VW$_4$Se$_{10}$ in R3m / r2SCAN+rVV10 / average phonon frequency: 191 cm⁻¹ / θ$_D$ (from mean phonon frequency): 366 K / maximum phonon gap: 0 cm⁻¹ / E$_{ZPE}$: 35.4 meV/atom / constant-volume specific heat capacity at 298 K: 0.219 J/(g K)